Calculated properties

1. YbIn2Se4 in Cccm: r2SCAN+rVV10 average Bader volume of Yb 17.9 Å^3, average Bader volume of In 19.0 Å^3, average Bader volume of Se 32.4 Å^3
2. NbRh3Ga2 in P4/mmm: r2SCAN meta-GGA CIELAB lightness L* 80, CIE 1976 a* coordinate -1, CIE 1976 b* coordinate 6, C* (CIELAB color) 6